[r²SCAN molecular dynamics] bare (0001) surface of β-Si₃N₄ in a reconstructed form, one impact of a neutral 50 eV Ar atom, incident at 55° from the normal, on a line that passes 0.82 Å from N 0.5 Å below the top and 1.53 Å from Si 1.9 Å below the top, slab at 0 K (remark: not checked against measurements; one trajectory, not a mean): kinetic energy of the scattered Ar = 4.29 eV, fraction of incident energy retained by the reflected Ar = 8.6 %, off-normal exit angle of the reflected Ar projectile = 15 °, total scattering angle of reflected Ar with respect to the incident beam direction = 114 °
[PBEsol molecular dynamics] initially bare Cu(111), after adding 9.1 Cl per nm², one impact of a neutral 50 eV Ar atom, incident along the normal, aimed at a point 0.1 Å from the highest Cu atom, on a line that passes 1.83 Å from Cl 1.6 Å above the top and 1.97 Å from Cl 1.6 Å above the top, slab at 0 K (remark: not checked against measurements; one trajectory, not a mean): kinetic energy of the scattered Ar = 1.68 eV, fraction of incident energy retained by the reflected Ar = 3.4 %
[r²SCAN molecular dynamics] adsorbate-free buckled-dimer Si(100)-p(2×2) surface, one impact of a neutral 25 eV Ar atom, incident at 30° from the normal, on a line that passes 0.69 Å from Si at the top and 1.27 Å from Si 1.4 Å below the top, slab at 0 K (remark: not checked against measurements; one trajectory, not a mean): kinetic energy of the scattered Ar = 1.66 eV, fraction of incident energy retained by the reflected Ar = 6.6 %, off-normal exit angle of the reflected Ar projectile = 36 °, total scattering angle of reflected Ar with respect to the incident beam direction = 125 °